DFT results

With PBE, we obtain for a Bi substitutional on Mo (Bi_Mo) in a sheet of NbMoS₄ (-1% in-plane biaxial strain, 25% Bi doping) a vacuum work function of 5.83 eV.
Calculations on a (100) slab of ruthenium diboride in Pmmn (slab thickness = 4.3 Å) with r²SCAN yield a vacuum work function of 4.91 eV.
Calculations on a (010) slab of MoPAs in Cmc2₁ (slab thickness = 17.3 Å) with PBE yield a vacuum work function of 4.74 eV.
Calculations on a (100) slab of epsilon-Au₃In (slab thickness = 9.4 Å) with r²SCAN yield a vacuum work function of 4.86 eV.
Calculations on a (11-20) slab of rhombohedral molybdenum diboride (slab thickness = 4.5 Å) with r²SCAN yield a vacuum work function of 4.92 eV.
With rev-vdW-DF2, we obtain for a (110) slab of cesium hexachlorotungstate(IV) (roughly 7 angstroms thick) a vacuum work function of 4.32 eV.
With PBE, we obtain for the (001) surface of Nb5Te4 in I4/m (3.6 Å film) a vacuum work function of 4.00 eV.
Calculations on the (110) surface of RhNiAl2 in P4/mmm (4.2 Å film) with PBEsol yield a vacuum work function of 4.87 eV.